Computed values

When an In atom (neighbours O at 2.10, 2.13, 2.15 and 2.17 Å; nearest metal Zn at 3.15 Å; 1.93 Å from the defect) with the most spin in its sphere at an O vacancy (charge +1; the missing O was bonded to 2 In, 1 Ga and 1 Zn; nearest metals In at 1.9 Å, Zn at 2.3 Å, In at 2.8 Å, Ga at 3.3 Å and Ga at 3.4 Å) in a-InGaZnO₄ (cooling rate 270 K/ps) is calculated with HSE06 on r2SCAN geometries (remark: a learned potential made the glass; it may ionize in a larger cell; this form is never the stable one in HSE06), the net s spin on the atom (in its PAW sphere) is 0.170 electrons, the net p spin on the atom (in its PAW sphere) is 0.077 electrons and the net d spin on the atom (in its PAW sphere) is 0.007 electrons.